Computed values

## CsCl-type RbCl, +3.6% uniaxial strain parallel to [110]
GGA-PBE results
lowest optical phonon at the zone centre (negative if imaginary): 60.63 cm⁻¹
mean electronic relative permittivity: 2.567
lab value: unstrained RbCl (phase not stated): electronic permittivity = 2.2 (from n squared)

## HgZn3S4 (space group P-4m2), -1.2% biaxial strain in the (001) plane
CHGNet 0.3.0 (machine-learned potential) results
lowest optical phonon at the zone centre (negative if imaginary): 20.35 cm⁻¹

## MoNbN₂ (space group #8)
PET-MAD-S 1.6 (machine-learned potential) results
lowest optical phonon at the zone centre (negative if imaginary): 125.5 cm⁻¹

## Sn3N4 (space group P31c)
PET-OMat-S (machine-learned potential) results
lowest optical phonon at the zone centre (negative if imaginary): 38.41 cm⁻¹

## Fe2CoNi (space group Pmm2)
SevenNet-0 (machine-learned potential) results
lowest optical phonon at the zone centre (negative if imaginary): 70.00 cm⁻¹

## BN, free-standing 2D crystal, +1% equibiaxial in-plane strain
DFT-LDA results
lowest optical phonon at the zone centre (negative if imaginary): 828.5 cm⁻¹

## AuPtCs₂F₆ (space group #225)
CHGNet 0.3.0 (machine-learned potential) results
lowest optical phonon at the zone centre (negative if imaginary): -53.59 cm⁻¹

## CdCl₂, free-standing 2D crystal, +3% in-plane uniaxial strain perpendicular to the shortest lattice vector
SevenNet-0+D3(BJ) (machine-learned potential) results
lowest optical phonon at the zone centre (negative if imaginary): 108.6 cm⁻¹

## SnC7 (space group R3)
GFN1-xTB (tight binding) results
lowest optical phonon at the zone centre (negative if imaginary): 145.0 cm⁻¹

## AgLaO₂ (space group #194), pressure: 5 GPa
GGA-PBE results
lowest optical phonon at the zone centre (negative if imaginary): 11.20 cm⁻¹
mean electronic relative permittivity: 4.840
long-wavelength refractive index (mean over directions): 2.200

## Cs2GeCl6 (space group Fm-3m), -0.75% biaxial strain in the (001) plane
GGA-PBEsol results
lowest optical phonon at the zone centre (negative if imaginary): 49.92 cm⁻¹
mean electronic relative permittivity: 3.018
long-wavelength refractive index (mean over directions): 1.737
lab value: unstrained Cs2GeCl6 (I1_1, Fm-3m): refractive index = 1.68 (at 589 nm)

## MoZrN2 (space group P-6m2)
PET-OMAD-S (machine-learned potential) results
lowest optical phonon at the zone centre (negative if imaginary): 151.0 cm⁻¹

## ordered Sc₀.₅Al₀.₅N (space group #166)
GGA-PBE results
lowest optical phonon at the zone centre (negative if imaginary): 205.1 cm⁻¹
mean electronic relative permittivity: 7.968

## CoFeB₂ (space group #38)
SevenNet-0 (machine-learned potential) results
lowest optical phonon at the zone centre (negative if imaginary): 182.8 cm⁻¹

## AsSbSTe₂ (space group #160)
DFT-LDA results
lowest optical phonon at the zone centre (negative if imaginary): 56.71 cm⁻¹

## Pb2ScTaO6 (space group Amm2)
SevenNet-0 (machine-learned potential) results
lowest optical phonon at the zone centre (negative if imaginary): 42.67 cm⁻¹

## Sn₄NiCo (space group #123)
GGA-PBEsol results
lowest optical phonon at the zone centre (negative if imaginary): 74.92 cm⁻¹

## Sc3AlN4 (space group Cmmm)
PET-MAD-S 1.6 (machine-learned potential) results
lowest optical phonon at the zone centre (negative if imaginary): 185.9 cm⁻¹

## CdPbTe₂ (space group #156)
GGA-PBEsol results
lowest optical phonon at the zone centre (negative if imaginary): 10.07 cm⁻¹

## ordered Cs₀.₅Rb₀.₅GeI₃ (space group #123)
PET-OMat-S+D3(BJ) (machine-learned potential) results
lowest optical phonon at the zone centre (negative if imaginary): -93.97 cm⁻¹

## hexagonal CdSe
Stillinger-Weber (force field) results
lowest optical phonon at the zone centre (negative if imaginary): 73.84 cm⁻¹

## Al₃Ti (space group #65)
PET-OMat-S (machine-learned potential) results
lowest optical phonon at the zone centre (negative if imaginary): 164.1 cm⁻¹

## Pt₃PdTi₄Si₄ (space group #215)
PET-MAD-S 1.6 (machine-learned potential) results
lowest optical phonon at the zone centre (negative if imaginary): 112.7 cm⁻¹

## FeSb2 (space group Pnnm)
r²SCAN results
lowest optical phonon at the zone centre (negative if imaginary): 93.94 cm⁻¹